Calculated properties

formula & space group & case & method & result \\
\hline
Ga2PAs & P3m1 & -2% biaxial strain in the (10-10) plane & DFT (PBEsol) & lowest optical phonon at the zone centre (negative if imaginary) 56.82 cm⁻¹ \\
zinc-blende AlAs & - & biaxial ε∥ = +1%, (001) plane & WC & lowest optical phonon at the zone centre (negative if imaginary) 348.5 cm⁻¹ \\
Br3RbSn & Pm-3m, #221 & - & r2SCAN meta-GGA & lowest optical phonon at the zone centre (negative if imaginary) -31.05 cm⁻¹ \\
BGaP2 & R3m, #160 & - & PET-OMat-S (machine-learned potential) & lowest optical phonon at the zone centre (negative if imaginary) 126.1 cm⁻¹ \\
As2Li5NZr & P4/mmm, #123 & - & DFT (PBEsol) & lowest optical phonon at the zone centre (negative if imaginary) -105.4 cm⁻¹ \\
AlCu2InO4 & P-3m1, #164 & biaxial ε∥ = +2%, (10-10) plane & r2SCAN+D3(BJ) & lowest optical phonon at the zone centre (negative if imaginary) 58.44 cm⁻¹ \\
CSi13 & R3, #146 & - & GFN1-xTB (tight binding) & lowest optical phonon at the zone centre (negative if imaginary) 139.6 cm⁻¹ \\
CdLi2Si2Sn & R3m, #160 & - & MACE-MPA-0 (machine-learned potential) & lowest optical phonon at the zone centre (negative if imaginary) 57.02 cm⁻¹ \\
wurtzite CdTe & - & pressure: 1.5 GPa & PET-OMat-S+D3(BJ) (machine-learned potential) & lowest optical phonon at the zone centre (negative if imaginary) 18.42 cm⁻¹ \\
Ge6Si5Sn & C2, #5 & - & GFN1-xTB (tight binding) & lowest optical phonon at the zone centre (negative if imaginary) 56.38 cm⁻¹ \\
InN3ScY & P3m1, #156 & (0001) biaxial strain, ε∥ = +3%, ε⊥ = 0 & DFT (PBE) & lowest optical phonon at the zone centre (negative if imaginary) 83.34 cm⁻¹; mean electronic relative permittivity 9.706 \\
Cl3In & - & ultrathin sheet & DFT (PBEsol) & lowest optical phonon at the zone centre (negative if imaginary) 68.06 cm⁻¹ \\